Simulation summary

formula, symmetry, system, method, result
SrThAsP, I41md, "temperature: 300, grain: 50", Boltzmann equation in r²SCAN+rVV10, "mean lattice thermal conductivity at 300 K by the Boltzmann equation in r2SCAN 7.55 W/(m K); lattice thermal conductivity in its worst direction at 300 K by the Boltzmann equation in r2SCAN 5.05 W/(m K); ratio of the best direction's lattice thermal conductivity to the worst's at 300 K by the Boltzmann equation in r2SCAN 1.74; mean width of the phonons, as a share of their frequency, at 300 K by the Boltzmann equation in r2SCAN 1.36 %; share of the lattice thermal conductivity that is tunnelling between modes at 300 K by the Boltzmann equation in r2SCAN 2.25 %; mean lattice thermal conductivity in r2SCAN with dispersion forces at 300 K in grains of 50 nm 3.4 W/(m K)"
ZrSnO₄, Pmmm, temperature: 300, Boltzmann equation in r²SCAN, "mean lattice thermal conductivity at 300 K by the Boltzmann equation in r2SCAN 24.03 W/(m K); lattice thermal conductivity in its worst direction at 300 K by the Boltzmann equation in r2SCAN 20.51 W/(m K); ratio of the best direction's lattice thermal conductivity to the worst's at 300 K by the Boltzmann equation in r2SCAN 1.50; mean width of the phonons, as a share of their frequency, at 300 K by the Boltzmann equation in r2SCAN 1.30 %; share of the lattice thermal conductivity that is tunnelling between modes at 300 K by the Boltzmann equation in r2SCAN 2.00 %"